HSE12 gives hexagonal scandium aluminum oxide (Sc3AlO) (P63/mmc) a volume per atom of 17 A^3/atom.
DFT-PBEsol predicts that KLi5H4At2 (C222) has a volume per atom of 17 A^3/atom.
DFT (r2SCAN) gives rhombohedral AgSiP (R3m) a lowest zone-center optical phonon frequency (negative if imaginary) of 86.13 cm⁻¹.
TPSSh predicts that orthorhombic RbCs3Sb2F10 (Amm2) has a calculated band gap of 5.8 eV.